| Compound | Space group | System | Method | Change in the relaxation volume on pairing [Å³] | Largest displacement of a host atom [Å] | Bader charge of W [e] | Shortest W-Mo distance [Å] | Displacement of W off the lattice site [Å] | Bader charge of C [e] |
|---|---|---|---|---|---|---|---|---|---|
| Mo | #229 | pair of substitutional tungsten (replacing molybdenum) and interstitial carbon atoms, supercell of 108 sites, pair distance 1.96 Å, 4 shared host neighbours, C with 5 neighbouring Mo | r²SCAN | 0.3 | 0.37 | 0.15 | 2.61 | 0.37 | -1.52 |